DFT results

SevenNet-0 (machine-learned potential) predicts that MoCo2Al (space group P4/mmm) has a bulk modulus B0 of 139 GPa.
SevenNet-0 (machine-learned potential) gives Mg2Ni3N (space group R-3m) a bulk modulus B0 of 152 GPa.
DFT-PBEsol gives CdO (space group Fm-3m) a bulk modulus B0 of 146 GPa. Measurements on CdO (Fm-3m) find a bulk modulus of 140 GPa.
DFT-PBEsol predicts that ScAlN2 (space group P4/mmm) (-1.5% uniaxial strain along [110]) has a bulk modulus B0 of 234 GPa.
DFT-PBEsol predicts that Ta2VN3 (space group P-62m) has a bulk modulus B0 of 327 GPa.
DFT-PBEsol predicts that AlScIn2N4 (space group R3m) has a bulk modulus B0 of 204 GPa.
DFT-PBEsol gives Cu2RhPt (space group P4mm) a bulk modulus B0 of 221 GPa.
DFT-PBEsol gives rhombohedral tetraaluminium tricarbide (space group R-3m) (at a pressure of 12 GPa) a bulk modulus B0 of 210 GPa. Experimentally, Al4C3 (R-3m) at ambient pressure has a bulk modulus of 233 GPa.